DFT results

| crystal | case | functional | remark | d_F-Al [angstrom] |
|---|---|---|---|---|
| F/AlN(0001) at θ = 0.75 F per surface Al | surface F atom (bonded to Al; 0.1 Å below the adsorbate-free surface's top heavy atom; one of 4 alike) beside intact adsorbed BCl3, coverage 1.00 per nm² | r²SCAN+rVV10 | the slab has an unscreened polarization field; a bond of the surface opens | 1.65 |